Calculated properties

optB88-vdW on rev-vdW-DF2 geometries predicts that an ordered monolayer of the phosphonic acid C7H9O3P (R-PO(OH)2 → RPO3H* + H*, R = benzyl, H* on a surface anion) on unmodified HfO<sub>2</sub>(001) in the monoclinic phase (coverage 2.53 molecules nm⁻², 2 per surface cell) (remark: this kind of calculation missed its lab check; such changes were mostly too negative; the surface may rebuild to a lower form; protons moved, so the layer isn't quite the equation's product; includes a rearrangement of the surface) has a WF shift vs. uncoated substrate (flat-band vacuum-level step) of -1.85 eV.